Computed values

Crystal  Space group  Case  measured  Functional  Calculated energy gap [eV]
hexagonal boron monoarsenide  P6_3/mmc, hexagonal  +1.5% equibiaxial strain in (0001)  unstrained BAs (cubic, F-43m): band gap = 1.81 eV  GFN1-xTB (tight binding)  0.00
In4AlSb4As  Imm2  -  -  DFT (PBE)  0.00